## Y-Ru-Al compound Y3Ru2Al9 [Immm, orthorhombic], neutral Ru vacancy, vs. pure elements, 28 atoms/cell
BLYP results
remark: doubtful: it includes the strain energy of another functional's geometry
defect formation energy: 1.9 eV

## gold indium antimonide Au4In2Sb [P2_1/m, monoclinic], neutral native In interstitial, vs. pure elements, 28 atoms/cell
r²SCAN results
defect formation energy: 0.8 eV

## iron aluminum fluoride FeAlF6 [P-31c, trigonal], neutral Fe antisite on the Al site, vs. pure elements, 48 atoms/cell
HSE results
remark: doubtful: two programs disagree under PBEsol
defect formation energy: 4.3 eV

## Ta-Mo compound Ta3Mo5 [Cmmm, orthorhombic], neutral Mo antisite on the Ta site (site 2 of 2), 32-atom simulation cell, Mo-rich chemical potentials
r²SCAN results
defect formation energy: -0.1 eV

## lanthanum nickel silver phosphide La2Ni4AgP3 [P-4m2, tetragonal], neutral La antisite on the Ni site (site 1 of 3), vs. pure elements, 30 atoms/cell
HSE results
remark: doubtful: it includes the strain energy of another functional's geometry
defect formation energy: 2.2 eV

## Hf3ZrS5Se3 [P3m1, trigonal], neutral S antisite on the Se site (site 3 of 3), vs. pure elements, 36 atoms/cell
r2SCAN+D3(BJ)-ATM results
remark: doubtful: it includes the strain energy of another functional's geometry
defect formation energy: -0.5 eV

## barium palladium bismuth phosphide BaPd4BiP2 [P4/mmm, tetragonal], neutral Pd antisite on the P site, vs. pure elements, 32 atoms/cell
r²SCAN results
remark: doubtful
defect formation energy: 0.9 eV

## Ga2AlBAs4 [Cm, monoclinic], neutral As vacancy (site 4 of 4), vs. pure elements, 48 atoms/cell
DFT-LDA results
remark: doubtful: it includes the strain energy of another functional's geometry
defect formation energy: 3.7 eV

## Sr2YAgSe4 [P2/m], neutral Se interstitial, 32-atom cell, from the pure elements
MACE-MPA-0 (machine-learned potential) results
defect formation energy: 0.9 eV

## lithium tantalum oxide Li3TaO4 [P2/c, monoclinic], neutral Li vacancy (site 6 of 6), vs. pure elements, 48 atoms/cell
MACE-MPA-0 (machine-learned potential) results
defect formation energy: 3.2 eV

## Zr4N3 [C2/m], neutral H interstitial, 42-atom cell, Zr-rich
r2SCAN+SOC results
remark: doubtful: it includes the strain energy of another functional's geometry
defect formation energy: -0.6 eV

## Ge6SSe4Te [P1, triclinic], neutral interstitial Cu atom, vs. pure elements, 24 atoms/cell
DFT-LDA results
remark: doubtful: it includes the strain energy of another functional's geometry
defect formation energy: 1.2 eV